Computed values

We ran DFT-PBE on Pt and found that its D(E) averaged from about 0.2 eV below to about 0.2 eV above E_F is 1.890 states/eV per atom, its average Fermi velocity is 4.107 10⁵ m/s, its Hill shear modulus is 58.94 GPa, its VRH Young's modulus is 164.0 GPa, its C11 is 311.9 GPa and its C12 is 220.4 GPa. In experiments on it, the shear modulus is 61 GPa (fcc, commercial purity), the Young's modulus is 171 GPa (fcc, 293 K, static), the C11 is 346.7 GPa (cubic, single crystal) and the C12 is 250.7 GPa (fcc, 298 K).